Computed values

Crystal & System & Method & Remark & Result \\
\hline
amorphous In-Zn mixed oxide with a molar In-to-Zn ratio of 1:2 & Zn atom (bonded to 5 O; to 4 O without the defect; 3.01 Å from the defect) at an O vacancy (charge +2; the missing O was bonded to 2 In and 2 Zn; nearest metals Zn at 1.9 Å, In at 1.9 Å, Zn at 2.0 Å, In at 2.5 Å and Zn at 3.0 Å) & r²SCAN & such values missed their lab check; a learned potential made the glass & QCC C_Q for Zn-67 16.6 MHz; quadrupole asymmetry parameter η 0.33 \\
amorphous In-Ga-Zn-O (In:Ga:Zn = 1:1:4) & Zn atom (bonded to 4 O; 3.73 Å from the defect) at interstitial H (charge -1; as a hydroxyl; nearest metals Zn at 2.3 Å, Zn at 2.5 Å, Zn at 2.5 Å, Zn at 2.6 Å and Ga at 2.9 Å) & r²SCAN & such values missed their lab check; a learned potential made the glass; it may ionize in a larger cell; metals trap two of the electrons, and in HSE06 such forms are almost never as stable as charge +1; includes a lasting rearrangement of the glass & QCC C_Q for Zn-67 31.8 MHz; quadrupole asymmetry parameter η 0.82 \\
amorphous In-Ga-Zn-O (In:Ga:Zn = 3:2:1) & Zn atom (with a share of the trapped electrons; neighbours O at 2.01, 2.09 and 2.11 Å; nearest metal Ga at 2.65 Å; 1.59 Å from the defect) at an O vacancy (charge 0; the missing O was bonded to 1 In, 1 Ga and 1 Zn; nearest metals Zn at 1.6 Å, Ga at 1.6 Å, In at 2.2 Å, Ga at 3.2 Å and Ga at 3.7 Å) & HSE06 on r2SCAN geometries & such values missed their lab check; a learned potential made the glass & QCC C_Q for Zn-67 -20.4 MHz; quadrupole asymmetry parameter η 0.74 \\
amorphous Ga-Zn mixed oxide with a molar Ga-to-Zn ratio of 1:2 & Zn atom (neighbours O at 1.85, 1.85 and 1.91 Å; nearest metal Zn at 2.96 Å; 2.18 Å from the defect) at an O vacancy (charge +2; the missing O was bonded to 1 Ga and 2 Zn; nearest metals Zn at 1.8 Å, Ga at 1.9 Å, Zn at 2.2 Å, Ga at 3.1 Å and Zn at 3.4 Å) & HSE06 on r2SCAN geometries & such values missed their lab check; a learned potential made the glass; includes a lasting rearrangement of the glass & QCC C_Q for Zn-67 59.1 MHz; quadrupole asymmetry parameter η 0.35 \\
amorphous In-Zn mixed oxide with a molar In-to-Zn ratio of 1:5 & Zn atom (bonded to 4 O; 3.69 Å from the defect) at an O vacancy (charge 0; the missing O was bonded to 1 In and 3 Zn; nearest metals Zn at 1.3 Å, Zn at 1.5 Å, Zn at 2.1 Å, In at 2.6 Å and In at 3.4 Å) & r²SCAN & such values missed their lab check; a learned potential made the glass; includes a lasting rearrangement of the glass & QCC C_Q for Zn-67 35.9 MHz; quadrupole asymmetry parameter η 0.05 \\
amorphous In-Ga-Zn oxide (In:Ga:Zn = 1:3:6) & Zn atom (bonded to 4 O at 1.98 to 2.03 Å), defect-free, quenched sample 8 & HSE06 on r2SCAN geometries & such values missed their lab check; a learned potential made the glass & QCC C_Q for Zn-67 -15.7 MHz \\
amorphous In-Ga-Zn oxide (In:Ga:Zn = 1:2:1) & Zn atom (neighbours O at 1.93, 2.05 and 2.31 Å; H at 1.60 Å; nearest metal Ga at 2.83 Å; 1.6 Å from the defect) at interstitial H (charge -1; as H on metal; nearest metals Zn at 1.6 Å, Zn at 1.8 Å, Zn at 2.9 Å, In at 3.3 Å and Ga at 3.5 Å) & HSE06 on r2SCAN geometries & such values missed their lab check; a learned potential made the glass; usually not the lowest form at this charge; includes a lasting rearrangement of the glass; the sign means little, as η is near 1 & QCC C_Q for Zn-67 -29.1 MHz; quadrupole asymmetry parameter η 0.92 \\
amorphous In-Zn oxide (In:Zn = 1:1) & Zn atom (bonded to 4 O; 3.33 Å from the defect) at an O vacancy with one H 4.1 Å away (charge -1; as H on metal; the missing O was bonded to 2 In and 2 Zn; the metals nearest to the vacant site are Zn at 1.6 Å, In at 1.8 Å, In at 2.5 Å, In at 3.1 Å and Zn at 3.3 Å) & HSE06 on r2SCAN geometries & such values missed their lab check; a learned potential made the glass; metals trap two of the electrons, and in HSE06 such forms are almost never as stable as charge +1 & QCC C_Q for Zn-67 16.5 MHz \\
amorphous In-Ga-Zn-O (In:Ga:Zn = 3:1:1) & Zn atom (bonded to 4 O at 1.88 to 2.11 Å), defect-free, quenched sample 8 & r²SCAN & such values missed their lab check; a learned potential made the glass & QCC C_Q for Zn-67 29.1 MHz; quadrupole asymmetry parameter η 0.80 \\
amorphous In-Ga-Zn-O (In:Ga:Zn = 2:1:2) & Zn atom (bonded to 4 O; 2.75 Å from the defect) at an O vacancy (charge +2; the missing O was bonded to 3 In and 1 Zn; nearest metals Zn at 2.0 Å, In at 2.2 Å, In at 2.6 Å, Zn at 2.8 Å and In at 3.2 Å) & LAK on r2SCAN geometries & such values missed their lab check; a learned potential made the glass & QCC C_Q for Zn-67 -26.8 MHz \\
amorphous Ga-Zn mixed oxide with a molar Ga-to-Zn ratio of 1:1 & Zn atom (bonded to 4 O; 3.99 Å from the defect) at interstitial H (charge -1; as H on metal; nearest metals Ga at 1.5 Å, Zn at 2.8 Å, Zn at 2.9 Å, Ga at 3.1 Å and Ga at 3.2 Å) & HSE06 on r2SCAN geometries & such values missed their lab check; a learned potential made the glass; usually not the lowest form at this charge; the sign means little, as η is near 1 & QCC C_Q for Zn-67 -26.3 MHz \\
amorphous Ga-Zn mixed oxide with a molar Ga-to-Zn ratio of 1:5 & Zn atom (bonded to 4 O; 3.06 Å from the defect) at interstitial H (charge +1; as a hydroxyl; nearest metals Zn at 2.3 Å, Zn at 2.3 Å, Zn at 2.5 Å, Zn at 2.6 Å and Zn at 2.6 Å) & r²SCAN & such values missed their lab check; a learned potential made the glass & QCC C_Q for Zn-67 15.8 MHz; quadrupole asymmetry parameter η 0.84 \\
amorphous In-Zn mixed oxide with a molar In-to-Zn ratio of 2:1 & Zn atom (bonded to 3 O at 1.87 to 1.97 Å), defect-free, quenched sample 6 & HSE06 on r2SCAN geometries & such values missed their lab check; a learned potential made the glass & QCC C_Q for Zn-67 50.0 MHz \\
amorphous In-Zn mixed oxide with a molar In-to-Zn ratio of 1:3 & Zn atom (bonded to 4 O at 1.95 to 2.05 Å), defect-free, quenched sample 6 & HSE06 on r2SCAN geometries & such values missed their lab check; a learned potential made the glass & QCC C_Q for Zn-67 18.5 MHz \\
underdense amorphous InGaZnO$_{4}$ of density 4.75 g/cm³ & Zn atom (bonded to 4 O; 2.49 Å from the defect) at an O vacancy (charge 0; the missing O was bonded to 2 In and 1 Ga; nearest metals In at 1.5 Å, Ga at 1.7 Å, Zn at 2.5 Å, In at 2.7 Å and Ga at 3.0 Å) & LAK on r2SCAN geometries & such values missed their lab check; a learned potential made the glass; includes a lasting rearrangement of the glass; the sign means little, as η is near 1 & QCC C_Q for Zn-67 -16.2 MHz \\
amorphous Ga-Zn mixed oxide with a molar Ga-to-Zn ratio of 2:1 & Zn atom (bonded to 4 O; 2.96 Å from the defect) at interstitial H (charge -1; as H on metal; nearest metals Ga at 1.6 Å, Ga at 2.7 Å, Zn at 2.8 Å, Zn at 3.0 Å and Ga at 3.0 Å) & HSE06 on r2SCAN geometries & such values missed their lab check; a learned potential made the glass; usually not the lowest form at this charge; includes a lasting rearrangement of the glass & QCC C_Q for Zn-67 27.5 MHz \\